| Compound | Space group | Case | Functional | Result |
|---|---|---|---|---|
| trigonal WMo2S2Te4 | #156 | +1% [11-20] uniaxial strain | vdW-DF2 | strain energy per atom 0.783 meV atom⁻¹; σ (uniaxial, tension positive) 1.016 GPa |
| orthorhombic CSe | #62 | at 0.5 GPa | SCAN0 | calculated min. direct gap 4.835 eV |
| trigonal ZrMo2S8 | #164 | - | GLLB-SC | hole effective mass (harmonic mean over directions) 0.756 m0 |
| tetragonal Y2RePt3Si4 | #115 | - | r2SCAN+rVV10 | average volume per atom 17.0 Å3/atom |
| MgCrCo2B4 | Pmmm | - | PBEsol+DMFT | largest persistent d-electron local moment in the paramagnet 0.197 Bohr magnetons; maximum equal-time d-shell moment 1.841 Bohr magnetons; effective mass enhancement 1.341 |
| monoclinic Be2Sn2P3As | #5 | - | vdW-DF2 | speed of sound (shear waves, polycrystal) 3.356 km s⁻¹; θ_D from elastic constants 393.2 K |
| orthorhombic InAl3P4 | #38 | - | GGA-PBEsol | min. optical phonon freq. at Γ (imag. as negative) 63.77 cm-1; orientationally averaged electronic relative permittivity ε_r,∞ 8.905; long-wavelength index of refraction (isotropic average) 2.984 |
| Ca3MgC4N8 | R-3m | - | HSE | average volume per atom 13.6 Å3/atom |
| trigonal ScAgSe2 | #164 | +0.75% equibiaxial strain in (10-10) | HSE | calculated bandgap energy 1.54 eV |
| monoclinic Ge2Sn3C3 | #6 | -0.75% [100] uniaxial strain | TASK | density of electronic states g(E) within roughly 0.2 eV on either side of the Fermi level 0.029 states/eV per atom |
| Sn2Ge5Se3Te4 | Cm | +2% biaxial strain in the (100) plane | SevenNet-l3i5 (machine-learned potential) | average volume per atom 29.1 Å3/atom |
| trigonal BaSi2 | - | +1.6% [11-20] uniaxial strain | vdW-DF-C09 | density of electronic states g(E) within roughly 0.2 eV on either side of the Fermi level 0.342 states/eV per atom; average v_F 5.817 10⁵ m/s; strain energy per atom 1.717 meV atom⁻¹; σ (uniaxial, tension positive) 1.194 GPa |